Simulation summary

| Formula | Symmetry | Theory | Result |
|---|---|---|---|
| Cl6 Cs1 Ge1 In1 | #149 | r²SCAN+rVV10 | formation energy -1.48 eV per atom |
| Tl2Cu2USe4 | C2/m | r²SCAN+rVV10 shifted to the HSE06 gap | refractive index at 589 nm (at 4° from c) 3.11; refractive index at 589 nm (along b) 3.39; refractive index at 589 nm (nearly perpendicular to the bc plane) 3.42 |
| Li3(N2H4)(BH4)3 | P21 | r²SCAN | mean Bader charge (Li) 0.90 e; mean Bader charge (B) 1.78 e; mean Bader charge (N) -0.82 e; mean Bader charge (H) -0.40 e |
| I1 P1 Sr2 | #166 | r²SCAN+rVV10 shifted to the HSE06 gap | theoretical onset above band gap 0.13 eV; onset of direct absorption at 10 per μm 2.85 eV; direct absorption at 589 nm 0.00 per μm; efficiency of an ideal solar cell 0.5 μm thick by direct absorption 13.5 % |
| Ba4 S6 U1 | #167 | r²SCAN+rVV10 | nearest neighbours (U–S) 2.71 Å; nearest neighbours (Ba–S) 3.12 Å |
| Ag1 Al1 I4 | #82 | r²SCAN+rVV10 | distance to the next valence band 0.00 eV |
| F4 Li1 Lu1 | #88 | r²SCAN | electron effective mass 0.57 electron masses |
| Cr1 K1 P2 S2 Se5 | #5 | r²SCAN+rVV10 shifted to the HSE06 gap | refractive index at 589 nm (perpendicular to the ab plane) 2.48; refractive index at 589 nm (along b) 2.80; refractive index at 589 nm (along a) 2.81 |